First-principles data

NiPdO3 in R-3, double counting: following, bands: r2scan, kelvin: 600, wavelength: 633 by r2SCAN+DMFT at 600 K with no U on the anions => PM-state gap in the DMFT optical-response calculation 1.3 eV, DMFT-calculated reflectivity R at λ = 633 nm 38 %, optical absorption coefficient α at λ = 633 nm (DMFT) 26.2 per μm, DMFT absorption onset (α = 5 μm⁻¹) in the insulating state 1.3 eV, DMFT solar absorptance of a 200 nm film 69 %
Mn2PtO6 in P42/mnm, double counting: following, bands: pbesol, kelvin: 600, wavelength: 633 by PBEsol+DMFT at 600 K with no U on the anions => PM-state gap in the DMFT optical-response calculation 0.6 eV, DMFT-calculated reflectivity R at λ = 633 nm 33 %, optical absorption coefficient α at λ = 633 nm (DMFT) 17.4 per μm, DMFT absorption onset (α = 5 μm⁻¹) in the insulating state 1.3 eV, solar-weighted absorptance of the 200-nm-thick insulator film from dynamical mean-field theory 75 %
Fe5Ti2WO12 in P1, no. 1, double counting: following, bands: pbesol, kelvin: 600, wavelength: 633 by PBEsol+DMFT at 600 K with no U on the anions => PM-state gap in the DMFT optical-response calculation 1.4 eV, DMFT-calculated reflectivity R at λ = 633 nm 19 %, optical absorption coefficient α at λ = 633 nm (DMFT) 5.3 per μm, DMFT absorption onset (α = 5 μm⁻¹) in the insulating state 1.9 eV, solar-weighted absorptance of the 200-nm-thick insulator film from dynamical mean-field theory 44 %
CaPrMgFeO6 in P21, no. 4, double counting: following, bands: pbesol, kelvin: 600, wavelength: 633 by PBEsol+DMFT at 600 K with no U on the anions (remark: 4f levels left out) => PM-state gap in the DMFT optical-response calculation 1.3 eV, DMFT-calculated reflectivity R at λ = 633 nm 27 %, optical absorption coefficient α at λ = 633 nm (DMFT) 15.7 per μm, DMFT absorption onset (α = 5 μm⁻¹) in the insulating state 1.5 eV, DMFT solar absorptance of a 200 nm film 61 %
Fe3O5 in C2/c, double counting: following, bands: pbesol, kelvin: 600, wavelength: 633 by PBEsol+DMFT at 600 K with no U on the anions (remark: as a metal, which may be false) => PM-state gap in the DMFT optical-response calculation 0.0 eV, DMFT-calculated reflectivity R at λ = 633 nm 16 %, optical absorption coefficient α at λ = 633 nm (DMFT) 13.0 per μm, DMFT optical spectral weight below 0.5 eV relative to band theory 21 %, DMFT solar absorptance of a flat metal surface 79 %, DMFT luminous transmittance of a 10 nm thick metallic film 73 %
NiO2 in Pa-3, double counting: following, bands: r2scan, kelvin: 600, wavelength: 633 by r2SCAN+DMFT at 600 K with no U on the anions => PM-state gap in the DMFT optical-response calculation 2.9 eV, DMFT-calculated reflectivity R at λ = 633 nm 12 %, optical absorption coefficient α at λ = 633 nm (DMFT) 0.0 per μm, DMFT absorption onset (α = 5 μm⁻¹) in the insulating state 3.2 eV, DMFT solar absorptance of a 200 nm film 5 %
FeO in I-4m2, double counting: following, bands: pbesol, kelvin: 600, wavelength: 633 by PBEsol+DMFT at 600 K with no U on the anions (remark: as a metal, which may be false) => PM-state gap in the DMFT optical-response calculation 0.0 eV, DMFT-calculated reflectivity R at λ = 633 nm 12 %, optical absorption coefficient α at λ = 633 nm (DMFT) 3.0 per μm, DMFT optical spectral weight below 0.5 eV relative to band theory 5 %, DMFT solar absorptance of a flat metal surface 89 %, DMFT luminous transmittance of a 10 nm thick metallic film 88 %